Simulation summary

PET-OMat-S (machine-learned potential) gives iron substituting for rhodium in In$_2$RhLa in Cmcm (1 in 8) a substitution energy E$_{sub}$ of 1.89 eV.

DFT (PBEsol) predicts that Sr$_4$Sb$_2$N in I4/mmm has a N(E) within ~0.2 eV of E$_F$ of 0.637 states/eV per atom, a G$_H$ of 21.34 GPa, a Young's modulus (Voigt–Reuss–Hill average) of 54.73 GPa, a C$_{11}$ of 73.70 GPa, a C$_{12}$ of 23.79 GPa and a C$_{13}$ of 26.01 GPa.

DFT (PBEsol) gives fcc Fe in Fm-3m a spin polarisation near the Fermi level of -34.00 %.

DFT (PBEsol) gives Ga substituting for Ge in Mo4AlGeC2 in P-6m2 (1 in 4) a N(E) within ~0.4 eV of E$_F$ of 0.580 states/eV per atom.

rVV10 gives a 2D slab of CdSrAsI in R-3m (1 layer) a conduction band minimum below the vacuum level of 5.04 eV.

HISS gives hafnium substituting for vanadium (12-fold site) in V$_5$Se$_4$ in I4/m (1 in 15) (remark: doubtful: a missing or small moment may come from starting with too little spin, or none) a N(E) within ~0.4 eV of E$_F$ of 0.338 states/eV per atom.

r2SCAN meta-GGA predicts that vanadium substituting for silicon in B20 NiSi in P2$_1$3 (1 in 16) has a N(E) within ~0.4 eV of E$_F$ of 0.427 states/eV per atom.

HSE06 hybrid DFT gives chlorine substituting for iodine in TcNa$_2$I$_6$ in R-3 (1 in 24) (remark: doubtful: the cells may be in different spin or electronic states, so their differences needn't come from the stated change) a N(E) within ~0.4 eV of E$_F$ of 0.447 states/eV per atom.

HISS gives a (001) film of RbTiSe2 (about 8 Å thick (on the ordered crystal's own axes)) a conduction band minimum below the vacuum level of 3.38 eV.

r2SCAN meta-GGA predicts that AlIn$_3$N$_2$As$_2$ in Cm has a N(E) within ~0.4 eV of E$_F$ of 0.114 states/eV per atom.

TPSSh predicts that ZnCdS$_2$ in Pm has a theoretical maximum bandgap in the neighbourhood of the Fermi energy of 2.264 eV and a theoretical HOMO-LUMO gap of 2.264 eV.

optB88-vdW gives the Al3MnY3Ge2 (10-10) surface in P-62m (6.0 Å film) (remark: not the ground state) a work function Φ of 3.03 eV.

DFT (PBEsol) predicts that the (100) SnGaAu$_2$La surface in P4/nmm (4.5 Å film) has a N(E) within ~0.2 eV of E$_F$ of 0.741 states/eV per atom.

DFT-LDA predicts that CdAs$_4$ in P2$_1$/c has a N(E) within ~0.4 eV of E$_F$ of 0.122 states/eV per atom.

GAM predicts that platinum substituting for copper in In$_2$Cu$_4$TiMg in P4/mmm (1 in 16) (remark: doubtful: it includes the strain energy of another functional's geometry) has a substitution energy E$_{sub}$ of -1.17 eV.

DFT (PBEsol) gives Se substituting for Te in BeZn3Te4 in P-43m (1 in 16) a theoretical maximum bandgap in the neighbourhood of the Fermi energy of 1.681 eV and a theoretical HOMO-LUMO gap of 1.681 eV.